Calculated properties

tetragonal In2SbAl2P5 (I-4m2) | PBEsol (remark: without LO-TO splitting) | ω_max(Γ) 413 cm-1
C15 ScNi2, under an applied pressure of 10 GPa | PET-MAD-S 1.6 (machine-learned potential) (remark: without LO-TO splitting) | ω_max(Γ) 377 cm-1
rhombohedral CoAuSn6 (R-3) | SevenNet-0 (machine-learned potential) (remark: without LO-TO splitting) | ω_max(Γ) 200 cm-1
orthorhombic Cu2Cd3Sn (Cmmm) | PET-OMAD-S (machine-learned potential) (remark: without LO-TO splitting) | ω_max(Γ) 159 cm-1
monoclinic SnSi3O8 (C2) | MACE-MPA-0+D3(BJ) (machine-learned potential) (remark: without LO-TO splitting) | ω_max(Γ) 1123 cm-1
orthorhombic C4H6I2N2Zn (Cmcm), under an applied pressure of 0.5 GPa | SevenNet-0+D3(BJ) (machine-learned potential) (remark: without LO-TO splitting) | ω_max(Γ) 3154 cm-1
tetragonal ScTi2Fe3 (P4/mmm) | SevenNet-l3i5 (machine-learned potential) (remark: without LO-TO splitting) | ω_max(Γ) 279 cm-1
monoclinic Li2CdSiSe3Te (Cm) | MACE-MPA-0 (machine-learned potential) (remark: without LO-TO splitting) | ω_max(Γ) 380 cm-1
cubic Rh7Au (Fm-3m) | PET-OMat-S (machine-learned potential) (remark: without LO-TO splitting) | ω_max(Γ) 223 cm-1
tetragonal Bi3O4I (P4/mmm) | vdW-DF3-opt2 (remark: without LO-TO splitting) | ω_max(Γ) 473 cm-1
hexagonal LaGa2 (P6/mmm), +2% [1-100] uniaxial strain | HSE06 (remark: without LO-TO splitting) | ω_max(Γ) 245 cm-1
tetragonal ScNb2Al4 (I4/mmm) | PET-OMat-S (machine-learned potential) (remark: without LO-TO splitting) | ω_max(Γ) 389 cm-1